First-principles data

[DFT-LDA] tetragonal Cs2PbSnI6 in P4/m, #83 (remark: without LO-TO splitting): top optical phonon = 119 cm⁻¹
[GGA-PBE] monoclinic MgMnO2 in C2/m, #12, same cell size and shape as CdMnO2: mean distance to the nearest neighbour = 2.285 Å, mean distance from the Mg site to its 6 nearest neighbours = 2.273 Å